Simulation summary

Task: estimate the r²SCAN result for ordered W0.75Mo0.25Si2 in Cmmm, No. 65 (+2.4% biaxial strain in the (010) plane).
Answer: lattice constant a 6.581 Å, lattice constant b 15.50 Å, lattice constant c 3.287 Å, density 8.639 g/cm³, mean distance to the nearest neighbour 2.567 Å and shortest distance from Si to its first shell of neighbours 2.547 Å

Task: estimate the r²SCAN result for Ag9Cu in Pmmm, No. 47 (remark: doubtful: the k-mesh, or the interpolation on it, may be too coarse).
Answer: lattice constant a 2.952 Å, lattice constant b 3.828 Å and lattice constant c 14.84 Å